{"formula": "amorphous InGaZnO4 (cooled at 270 K/ps)", "case": "Zn atom (bonded to 5 O at 1.97 to 2.12 Å), defect-free, quenched sample 6", "xc": "r2SCAN with semicore states", "remark": "such values missed their lab check; a learned potential made the glass; the sign means little, as η is near 1", "quadrupole coupling C_Q of ⁶⁷Zn [MHz]": 5.9}
{"formula": "GaN(10-10), with one NH2 on each top Ga and one H on each top N", "case": "reaction N-H* + Hf(NMe2)4 → N-Hf(NMe2)3* + HNMe2 (first ligand exchange), 0.99 nm² cell", "xc": "RPBE//r2SCAN+rVV10", "remark": "r2SCAN+rVV10 missed its lab check on barriers", "activation barrier (from the adsorbed state) [eV]": 1.09, "transition-state energy (relative to the separated reactants) [eV]": 2.25, "reverse barrier (from the adsorbed products) [eV]": 0.48, "overall barrier (largest rise from any state to a later one, desorption included) [eV]": 2.25}
{"formula": "amorphous In-Zn oxide (In:Zn = 1:3)", "case": "O atom (bonded to 5 Zn at 1.91 to 2.47 Å), defect-free, quenched sample 3", "xc": "HSE06 on r2SCAN geometries", "remark": "such values missed their lab check; a learned potential made the glass", "quadrupole coupling C_Q of ¹⁷O [MHz]": -4.16}
{"formula": "polar Pca2₁ phase of ZrO2 with 6.25 cat.% Y and compensating vacancies on 1.56% of O sites", "case": "uniform switching through the tetragonal structure, (111) film, ε_biax = -1%, one quasirandom Zr30Y2O63 cell", "xc": "r2SCAN+rVV10", "mean travel of the anions relative to the cations [Å]": 0.541, "effective charge of an anion over its travel [e]": -1.97}
{"formula": "I_Si defect 0.6 Å beneath the Ni-terminated (100) surface of δ-Ni2Si", "case": "b < a < c setting, I relaxes off-site", "xc": "BEEF-vdW on rescaled rev-vdW-DF2 geometries", "remark": "the same calculation in rev-vdW-DF2 missed its lab check on pure metals; the clean slab may be magnetic", "substitution energy (I taken from gaseous HI minus ½ H2, Si returned to solid Si) [eV]": -0.22}
{"formula": "cleavage of hydrogen from surface-bound CH3CH(CH3)OH, with CH3CH(CH3)O and H both staying adsorbed, on C54-TiSi2(111) terminated by silicon", "xc": "harmonic transition-state theory on RPBE//rev-vdW-DF2", "log10 of the forward rate constant in s⁻¹ (200 °C)": 8.1, "log10 of the forward rate constant in s⁻¹ (300 °C)": 8.9, "log10 of the forward rate constant in s⁻¹ (400 °C)": 9.4, "log10 of the backward rate constant in s⁻¹ (300 °C, per site at unit coverages)": 4.2, "log10 of the reaction probability per collision from the gas (300 °C)": -8.4}
{"formula": "pentamolybdenum trisilicide (Mo5Si3)", "sg": "I4/mcm", "case": "Mo antisite on the Si site (Mo_Si), Wyckoff multiplicity 4, site symmetry 422", "xc": "PBEsol + dilute-defect thermodynamics", "remark": "not checked against measurements", "effective (Arrhenius) formation energy at 300 °C (stoichiometric crystal) [eV]": 2.25, "effective (Arrhenius) formation energy at 300 °C (0.2 at.% excess Mo) [eV]": 0.92, "effective (Arrhenius) formation energy at 300 °C (0.2 at.% excess Si) [eV]": 3.63}
{"formula": "LiLaSn2", "sg": "Cmcm", "case": "structure optimized with r2SCAN, axes chosen so that b > a > c", "xc": "r2SCAN + SOC", "product ρλ of resistivity and mean free path (constant mean free path, along a) [×10⁻¹⁶ Ω m²]": 25.0, "product ρλ of resistivity and mean free path (constant mean free path, along b) [×10⁻¹⁶ Ω m²]": 78.8, "product ρλ of resistivity and mean free path (constant mean free path, along c) [×10⁻¹⁶ Ω m²]": 26.5, "product ρλ of resistivity and mean free path (constant mean free path, from the conductivity's mean over directions) [×10⁻¹⁶ Ω m²]": 33.1}
{"formula": "Ru", "sg": "P63/mmc", "case": "free-standing 0.99 nm diameter [0001] nanowire, 24 atoms per repeat", "xc": "DFT (r2SCAN)", "share of the bulk's bonds lost in the ideal cut (bonds of up to 3.17 Å) [%]": 25, "share of undercoordinated atoms in the ideal cut [%]": 75}
{"formula": "gaseous Ge2", "case": "name: digermanium", "xc": "ωB97M-V//ωB97X-D3(BJ)", "change in the cation's energy on relaxing from the neutral's geometry [eV]": -0.01, "change in the anion's energy on relaxing from the neutral's geometry [eV]": -0.04}
{"formula": "amorphous SiO2 with 4.1 OH per 100 Å² of surface", "case": "reaction O-H* + CoCp2 → O-Co(C5H5)* + CpH (CoCp2 = bis(cyclopentadienyl)cobalt), 1.45 nm² periodic slab, gas held at 10 Pa", "xc": "transition-state theory on r2SCAN+rVV10", "remark": "this method missed its lab check on sticking probabilities; a spin crossing wasn't calculated; its electronic state is in doubt; one patch of a glass that a learned potential made; other bonds change too; the slab has a lower form", "log10 of the net rate per site in s⁻¹, ignoring competing reactions (150 °C)": -1.5, "log10 of the net rate per site in s⁻¹, ignoring competing reactions (250 °C)": -1.1, "log10 of the net rate per site in s⁻¹, ignoring competing reactions (350 °C)": -1.0, "log10 of the net rate per site in s⁻¹, ignoring competing reactions (450 °C)": -1.0}
{"formula": "substrate-free HfO2 film 8 cation layers thick, cut parallel to the (112) plane of the tetragonal P42/nmc crystal", "case": "top and bottom surfaces each with 3 HF added per 36 Å², Miller indices of the 3.6 × 3.6 × 5.2 Å cell", "xc": "one-shot HSE06 on r2SCAN+rVV10 orbitals and geometries", "remark": "not checked against measurements; it may have no barrier to the lower form; sensitive to the arrangement of H; only metastable; the k-mesh can miss a band edge", "ionisation energy (mean of both faces) [eV]": 8.55, "electron affinity (mean of both faces) [eV]": 2.05, "theoretical band gap (counting any surface states) [eV]": 6.50}
{"formula": "V_O defect in the interface region of Al2O3 on Al0.25Ga0.75N(0001)", "case": "depth 1.1 Å in a-Al2O3 from interface 2 with the N face (000-1) of Al0.25Ga0.75N, site with 3 Al neighbours", "xc": "DFT (r2SCAN)", "remark": "one site in one model; a nearby site is lower; a lower state of another sort isn't counted; the defect moves or rebonds away from this site; a lower structure may be missing; the same calculation in HSE06 missed its lab check", "transition level above valence band of Al0.25Ga0.75N (+2/0) [eV]": 1.08}
{"formula": "a-Si3N4 with 4.3 NH2/nm² and 4.3 NH/nm²", "case": "reaction Mo(CO)6 → MoC6O6(NH2)* (in which the surface's Si-N bond parts, with what it took from the surface in brackets) at a full inhibitor layer of butyltrihydroxysilane (bound by Si(nBu)(OH)3 + NH2* → SiC4H11O3* + NH3; 3.4 per nm²), 1.16 nm² periodic slab, gas held at 10 Pa", "xc": "transition-state theory on ωB97M-V//r2SCAN+rVV10", "remark": "not checked against measurements; from a constrained structure, not a true saddle; its edge-sharing tetrahedra may be unusually reactive; one patch of a glass that a learned potential made; the slab has a lower form; with estimated vibrations", "log10 of the rate constant of the reaction from the adsorbed state in s⁻¹ (250 °C)": -30.1}
{"formula": "clean Si(001)-(2×1) with rebonded SB steps", "case": "reaction Si3H8(g) → SiH(SiH3)2* + H* (dissociative adsorption) at the two atoms of the upper terrace's last dimer (bare Si and bare Si), periodic surface cell, 4.73 nm²", "xc": "r2SCAN+rVV10", "remark": "the steps were kept buckled, though a level form with spins is lower in some methods", "zero-point correction to the activation barrier (from the adsorbed state) [eV]": 0.01, "zero-point correction to the transition-state energy (relative to the separated reactants) [eV]": 0.00, "zero-point correction to the adsorption energy before reaction [eV]": -0.02, "zero-point correction to the reaction energy (from the separated reactants to the product) [eV]": 0.04}
{"formula": "iridium (Ir)", "sg": "Fm-3m", "case": "Mo on a lattice site (Mo_Ir)", "xc": "r2SCAN + defect scattering theory", "remark": "spin-orbit coupling would change it", "residual resistivity in the dilute limit [μΩ cm per at.%]": 1.86}
{"formula": "reaction 2 TaI5(g) + 11 [Al(CH3)2Cl]2(g) → Ta2Al(s) + 10 Al(CH3)2I(g) + 11 Al(CH3)Cl2(g) + 13 CH3(g)", "xc": "optB88-vdW//rev-vdW-DF2", "remark": "this method missed its lab check, putting depositions too far uphill", "electronic reaction energy [eV]": 35.36, "reaction free energy with each gas at 1 bar (200 °C) [eV]": 16.81, "reaction free energy with each gas at 1 bar (300 °C) [eV]": 13.36, "reaction free energy with each gas at 1 bar (400 °C) [eV]": 9.96}
{"formula": "decomposition of surface-bound BHCl2 to surface-bound BCl2 and hydrogen adatom on Rh(111)", "xc": "harmonic transition-state theory on r2SCAN+rVV10//rev-vdW-DF2", "remark": "the same calculation in rev-vdW-DF2 missed its lab check on barriers; the slab's lower magnetic state isn't used", "log10 of the forward rate constant in s⁻¹ (200 °C)": 13.0, "log10 of the forward rate constant in s⁻¹ (300 °C)": 13.1, "log10 of the forward rate constant in s⁻¹ (400 °C)": 13.1, "log10 of the backward rate constant in s⁻¹ (300 °C, per site at unit coverages)": 10.6, "log10 of the reaction probability per collision from the gas (300 °C)": 0.0}
{"formula": "bare (110) face of tungsten", "case": "reaction RuCp2 → C10H9Ru* + H* (by C-H scission; RuCp2 = bis(cyclopentadienyl)ruthenium), simulation cell cross-section 1.13 nm²", "xc": "r2SCAN+rVV10", "remark": "not checked against measurements", "reaction energy (from the separated reactants to the adsorbed products) [eV]": -4.41}
{"formula": "elementary step SiI3CH3* + * → SiI2CH3* + I* on NbSi2(10-12) with Si termination", "xc": "harmonic transition-state theory on rev-vdW-DF2", "remark": "this method missed its lab check on barriers; an adsorbed state has a lower form, perhaps behind a barrier", "log10 of the forward rate constant in s⁻¹ (200 °C)": 10.5, "log10 of the forward rate constant in s⁻¹ (300 °C)": 10.9, "log10 of the forward rate constant in s⁻¹ (400 °C)": 11.1}
{"formula": "ZnH⁺ formation from gas-phase ZnHI (e⁻ + ZnHI → ZnH⁺ + I + 2e⁻)", "xc": "CCSD(T)//ωB97X-D3(BJ)", "remark": "not checked against measurements", "thermochemical threshold energy at 0 K [eV]": 11.26}
{"formula": "Si (Fd-3m) with B on 0.781% of the Si sites (3.9×10²⁰ cm⁻³)", "case": "periodic array of neutral dopants, at the undoped r2SCAN lattice, no spin-orbit coupling", "xc": "LAK on r2SCAN geometries", "remark": "not checked against measurements", "Fermi level below the valence band edge (undoped host with as many holes in jellium) [eV]": 0.163}
{"formula": "defect complex of W_Ga and H near the interface of amorphous Al2O3 on amorphous InGa3Zn2O8", "case": "0.6 Å into the a-InGa3Zn2O8 from interface 1", "xc": "HISS", "remark": "one site in one model; includes a wider rearrangement of the stack; the passivant doesn't stay bonded at the defect; an unsure charge correction; not checked against measurements", "binding energy (positive if bound) relative to a free H atom (Fermi level at the VBM of amorphous InGa3Zn2O8) [eV]": 8.13, "binding energy (positive if bound) relative to a free H atom (Fermi level at mid-gap of amorphous InGa3Zn2O8) [eV]": 6.23, "binding energy (positive if bound) relative to a free H atom (Fermi level at the CBM of amorphous InGa3Zn2O8) [eV]": 4.32}
{"formula": "defect complex of Sn_Zn and H near the interface of amorphous Al2O3 on amorphous InGaZn4O7", "case": "6.8 Å into the a-InGaZn4O7 from interface 1", "xc": "DFT (r2SCAN)", "remark": "one site in one model; not checked against measurements", "binding energy (positive if bound) relative to interstitial H 6.9 Å into the amorphous InGaZn4O7 (Fermi level at the VBM of amorphous InGaZn4O7) [eV]": -0.68, "binding energy (positive if bound) relative to interstitial H 6.9 Å into the amorphous InGaZn4O7 (Fermi level at mid-gap of amorphous InGaZn4O7) [eV]": -0.68, "binding energy (positive if bound) relative to interstitial H 6.9 Å into the amorphous InGaZn4O7 (Fermi level at the CBM of amorphous InGaZn4O7) [eV]": -0.68}
{"formula": "gaseous MnI2⁻", "case": "quintet, anion of: manganese diiodide", "xc": "ωB97X-D3(BJ)", "Hirshfeld charge on the Mn atom [e]": -0.12, "Hirshfeld charge on each I atom [e]": -0.44, "Hirshfeld spin population on the Mn atom": 3.91, "Hirshfeld spin population on each I atom": 0.05}
{"formula": "single K adatom on suspended monolayer 1H (trigonal prismatic) MoS2 with one Mo site occupied by Re", "xc": "rev-vdW-DF2 on r2SCAN+rVV10 geometries", "remark": "not checked against measurements", "barrier to pass through the sheet from where it lands [eV]": 9.99}
{"formula": "GaN in the NaCl (B1) structure containing 25% zinc and 25% hafnium on the metal sites", "case": "zero pressure, one Ga24Zn12Hf12N48 SQS", "xc": "DFT-PBEsol", "remark": "the same calculation in r2SCAN+rVV10 missed its lab check", "energy relative to the wurtzite phase [meV per formula unit]": 343.0}
{"formula": "one tin atom replacing a host atom 4.0 Å beneath the (111) face of ferromagnetic nickel", "xc": "RPBE on rescaled rev-vdW-DF2 geometries", "remark": "the same calculation in rev-vdW-DF2 missed its lab check on pure metals", "substitution energy (Sn taken from solid α-Sn, Ni returned to ferromagnetic solid Ni) [eV]": 0.05}
{"formula": "BaPtSb", "sg": "P-6m2", "xc": "PBEsol + Boltzmann transport with electron-phonon scattering", "remark": "the same calculation in r2SCAN missed its lab check; without dispersion, so weakly bound layers or chains may lie too far apart", "phonon-limited resistivity at 295 K (along a) [μΩ cm]": 38.3, "phonon-limited resistivity at 295 K (along c) [μΩ cm]": 387, "phonon-limited resistivity at 295 K (from the conductivity's mean over directions) [μΩ cm]": 54.7, "electron mean free path at 295 K, as ρλ over the phonon-limited resistivity [nm]": 2.69}
{"formula": "bare Co(0001)", "case": "etch step CH3F(g) → CH3 (on 3 Co) + F (on 3 Co) (CH3F breaking its C-F bond), 0.84 nm² cell", "xc": "r2SCAN+rVV10", "remark": "not checked against measurements", "adsorption energy before reaction (negative if bound) [eV]": -0.32, "reaction energy (from the separated reactants to the product) [eV]": -1.95}
{"formula": "MoCp(CO)(NO) adsorbed on Mo(110)", "xc": "RPBE//rev-vdW-DF2", "remark": "the same calculation in rev-vdW-DF2 missed its lab check", "formation energy (against Mo(s), CH4(g), H2O(g), NH3(g) and H2(g)) [eV]": 7.54}
{"formula": "alpha-alumina", "sg": "R-3c", "case": "C at an interstitial site (C_i), net spin moment: 0 μB for charge +4, 1 μB for charge +3, metastable defect configuration for charge +4", "xc": "DFT (r2SCAN)", "remark": "the same atoms are lower as another defect; an unsure charge correction; such values missed their lab check", "emission width at 0 K (electron capture at charge +4) [eV]": 0.89}